Computed values

cubic O₄Ru, at 1 GPa by r2SCAN+rVV10 => hole conductivity effective mass (directional harmonic mean) 3.333 m0
LaLuNbO₈Ta in P2, #3 by AM05 => hole conductivity effective mass (directional harmonic mean) 1.924 m0